hexagonal O4 P1 Sc1 [#180] by r2SCAN meta-GGA (remark: doubtful) => conduction-band effective mass 0.90 mₑ
scheelite-type YVO4, -4.5% uniaxial strain along [001], other dimensions held by r2SCAN meta-GGA (remark: doubtful) => conduction-band effective mass 3.35 mₑ
AgAlS2 [Pna21] by DFT (PBEsol) => conduction-band effective mass 0.21 mₑ
monoclinic C3H9ClSi [#11], at 4 GPa by optB88-vdW => conduction-band effective mass 1.17 mₑ
rhombohedral Al1 Ga1 Mg1 O4 [#160] by DFT-LDA => conduction-band effective mass 0.31 mₑ
rhombohedral Be2 S1 Se4 Zn3 [#160] by DFT (PBEsol) => conduction-band effective mass 0.15 mₑ
rhombohedral Bi2 Ge1 Te4 [#166], -3.6% uniaxial strain along [11-20] by mBJ => conduction-band effective mass 0.14 mₑ
orthorhombic Al1 La1 Mg1 O4 [#39] by SCAN => conduction-band effective mass 0.47 mₑ
Cs2MnF6 [P-3m1], +1% biaxial strain in the (0001) plane by DFT-LDA (remark: doubtful) => conduction-band effective mass 7.22 mₑ
trigonal Cd1 Cr1 F6 Tl1 [#149] by vdW-DF2 => conduction-band effective mass 1.68 mₑ
rhombohedral Cd2 Mg2 S3 Se1 [#160], on the lattice of Mg2Zn2S3Se by PBEsol+D3 => conduction-band effective mass 0.18 mₑ
orthorhombic As2 Cs1 Mg3 P1 Zn1 [#25], -0.5% biaxial strain in the (010) plane by r2SCAN meta-GGA => conduction-band effective mass 0.31 mₑ
C14H12O8S4 [P-1], +2% biaxial strain in the (001) plane by r²SCAN+D3(BJ) (remark: doubtful) => conduction-band effective mass 3.20 mₑ
triclinic C28H12F4N4O2S2 [#2], at 1 GPa by HSEsol (remark: doubtful) => conduction-band effective mass 1.80 mₑ
β-Lu2Si2O7, at 1.5 GPa by r2SCAN meta-GGA => conduction-band effective mass 0.48 mₑ
C2ZnN2 [I-42d] by HSE06+D3 => conduction-band effective mass 2.79 mₑ